Calculated properties

When an Al atom (bonded to 3 Cl, and to O of the surface) of intact adsorbed AlCl3 on α-cristobalite SiO2(101) with 4.9 single silanols per nm² (coverage 0.61 per nm²) is calculated with HSE06 ΔSCF on r2SCAN+rVV10 geometries (remark: not checked against measurements), the Al 2p3/2 binding energy shift relative to Al bonded to 3 Cl in gas-phase AlCl$_{3}$ is -1.61 eV.
We ran r2SCAN on an O atom (bonded to 2 In, 1 Ga and 1 Zn; 2.66 Å from the defect) at interstitial H (charge -1; as a hydroxyl; nearest metals Ga at 2.4 Å, Zn at 2.6 Å, Zn at 2.6 Å, In at 2.8 Å and Ga at 2.9 Å) in a-InGaZnO (In:Ga:Zn = 2:2:1) (remark: not checked against measurements; a learned potential made the glass; it may ionize in a larger cell; metals trap two of the electrons, and in HSE06 such forms are almost never as stable as charge +1; without the cell's charged background, about 0.2 eV higher per unit of positive charge; with the core hole its sign may differ) and found that its initial-state ΔBE(O 1s) vs. the O mean in the defect-free film is -0.09 eV and its change in the atom's initial-state O 1s binding energy on introducing the defect is -0.34 eV.
We ran transition-state theory on r2SCAN-D4//PBE0-D3(BJ) with Lindemann falloff on the gas-phase reaction SiH3N(C(CH3)(NCH(CH3)2))(CH(CH3)2) → HiPr-amd + SiH2 (HiPr-amd: N,N'-diisopropylacetamidine) (remark: the same calculation in ωB97M-V missed its lab check on main-group rates; the saddle lies below the separated products) and found that its log10 of the upper limit to the rate constant in s⁻¹ at 300 °C in 100 Pa of N$_{2}$ is -6.8.
When C at the [1$\bar{1}$00](11$\bar{2}$2) STGB in hcp Ru (tilt axis [1$\bar{1}$00], boundary plane (11$\bar{2}$2)) (most favorable segregation site, 1 solute per 0.95 nm²) is calculated with r2SCAN, the minimum C-Ru distance from the solute is 2.06 angstrom, the Bader charge on the C solute atom is -0.85 e and the atomic volume of the C solute (Voronoi) is 8.6 Å3.
We ran ωB97X-D3(BJ) on gaseous ZrClBr⁻ (doublet, anion of: bromochlorozirconium) (remark: a ground state's spin is unsure) and found that its zero-point energy is 0.040 eV.
We ran r2SCAN+rVV10//rev-vdW-DF2 on the reaction CH2OH* → HCHO* + H* on Cu(111) (remark: the same calculation in rev-vdW-DF2 missed its lab check) and found that its E$_{a}$ from the adsorbed reactant is 1.10 eV.
When an N atom (in C6H18N3Ti; bonded to 2 C and Ti, and to Ga of the surface) of the adsorbed product of the step O-H* + Ti(NMe2)4 → O-Ti(NMe2)3* + HNMe2 on amorphous InGaZnO4 with 6.9 OH per nm² (coverage 0.86 per nm²) is calculated with r2SCAN+rVV10 (remark: one small patch, and a learned potential made the glass; the surface is metastable, as it has a lower form; the product may have lower forms), the bond length d(N-C) is 1.47 angstrom, the bond length d(N-Ti) is 2.23 angstrom, the d(N–Ga_surf) is 1.96 angstrom and the height relative to the topmost heavy atom of the surface before adsorption is 0.8 angstrom.
We ran rev-vdW-DF2 on the formation of 2 O* from O$_{2}$* on Ir(111) carrying 1.9 EtCp groups/nm² (surface cell area 1.61 nm²) (remark: this method missed its lab check on clean surfaces' barriers; any barrier to entering the layer is left out) and found that its TS energy vs. gas-phase reactant is -1.59 eV.
When the nearest metal to an H on metal at interstitial H (charge -1) in a-InGaZnO (In:Ga:Zn = 10:1:1) is calculated with HSE06 on r2SCAN geometries (remark: such values missed their lab check, which had only other elements; a learned potential made the glass; some sites include a lasting rearrangement of the glass; most sites probably have a lower form), the 14-site mean of the magnitude of C_Q = eQV_zz/h for In-115 where the atom in question is In is 267 MHz, the ¹¹⁵In quadrupole coupling e²qQ/h (C_Q), smallest magnitude among 14 sites occupied by In is 188 MHz, the max. absolute ¹¹⁵In QCC (C_Q, 14 In sites) is 403 MHz, the 1σ scatter of absolute ¹¹⁵In C_Q values over 14 sites occupied by In is 64 MHz, the size of the quadrupole coupling C_Q of ¹¹⁵In (mean over the 4 sites where it's bonded to 4 O and 1 H) is 304 MHz and the size of the quadrupole coupling C_Q of ¹¹⁵In (mean over the 10 sites where it's bonded to 5 O and 1 H) is 251 MHz.
We ran r2SCAN-D4/SMD//B3LYP-D4 on the silicon nitride wet-etch step in which water, aided by H$_{3}$PO$_{4}$, cleaves the Si-N bond of the model cluster Si(NH$_{2}$)(OH)$_{2}$-NHSiH$_{3}$ in aqueous solution (extra explicit waters: 3, etchant: 1 M, mechanism: associative) (remark: this method missed its lab check) and found that its free energy of adduct intermediate IM3 with respect to the isolated reactants at 25 °C is -32.3 kJ/mol, its ΔG(isolated reactants → Si–N cleavage TS4) at 25 °C is -16.4 kJ/mol and its ΔG of the product complex vs. separated reactants (25 °C) is -59.7 kJ/mol.
We ran scalar-relativistic r2SCAN on a pair of neutral Na and Ta atoms in vacuum (lowest state found, a positive value means Ta is the positive end of the dipole) and found that its dipole moment with the atoms 0.25 Å apart is -0.15 D, its dipole moment with the atoms 0.3 Å apart is 0.54 D, its dipole moment with the atoms 0.35 Å apart is 0.00 D, its dipole moment with the atoms 0.4 Å apart is -0.39 D, its dipole moment with the atoms 0.45 Å apart is -0.97 D and its dipole moment with the atoms 0.5 Å apart is -1.96 D.
When the gas-phase reaction AlH3(AsH3) → AlH3 + AsH3 is calculated with a collision-limit estimate on r2SCAN-D4//PBE0-D3(BJ) (remark: not checked against measurements), the log10 of the upper-bound first-order rate constant (s⁻¹) in the high-pressure limit at 200 °C is 10.5, the log10 of the upper-bound first-order rate constant (s⁻¹) in the high-pressure limit at 300 °C is 11.5 and the log10 of the upper-bound first-order rate constant (s⁻¹) in the high-pressure limit at 400 °C is 12.1.
When the reaction of adsorbed Al(CH$_{3}$)$_{3}$ with adsorbed WCl$_{6}$ to form adsorbed Al(CH$_{3}$)$_{3}$Cl and WCl$_{5}$ on W(110) is calculated with rev-vdW-DF2 (remark: this method puts whole depositions too far uphill; a bond is so stretched that an adsorbate may be little more than its pieces), the Δ$_{r}$E for separately adsorbed species is -4.03 eV.
When host Al-O bond close to the interface of an amorphous Al$_{2}$O$_{3}$ film on amorphous In$_{3}$GaZn$_{2}$O$_{8}$ (2.8 Å into the amorphous Al2O3 from interface 2, total charge 0, reaction: Al-O + H2 → Al-H + H-O) is calculated with r2SCAN+rVV10 + transition-state theory with a kT/h prefactor (remark: one path at one site in one model; not checked against measurements), the decadic logarithm of the forward rate constant in 1/s, corrected for zero-point energy, at 125 °C is 4.7 and the decadic logarithm of the forward rate constant in 1/s, corrected for zero-point energy, at 400 °C is 8.3.
When an N atom (bonded to 2 C and Si, and to Al of the surface; one of 2 alike) of intact adsorbed SiH(NMe2)3 on clean NiAl(110) surface (adsorbed at a surface density of 1.08 × 10¹⁴ per cm²) is calculated with r2SCAN on r2SCAN+rVV10 geometries (remark: at best metastable, as a reacted form is lower; the hole is probably overscreened in this small cell), the Bader charge on N in the core-hole state, including the charge of the hole is -1.37 e and the adsorbate's uptake of Bader electrons in response to core ionisation (overstates the charge transfer) is 0.37.
We ran CCSD(T)//ωB97X-D3(BJ) on the loss of I⁻ from C$_{2}$H$_{5}$I on gas-phase electron attachment to leave neutral C$_{2}$H$_{5}$ (parent molecule: iodoethane) (remark: not checked against measurements) and found that its thermochemical reaction threshold ΔE(0 K) is -0.63 eV.